Simulation summary

Q: What does rev-vdW-DF2 give for Zr(NMe2)4 adsorbed on bare TiN(111), ending in Ti (molecularly adsorbed at 0.68 per nm²) (remark: at best metastable, as a reacted form is lower in r2SCAN+rVV10)?
A: The shortest N_ads–Ti_surf bond distance is 2.21 Å.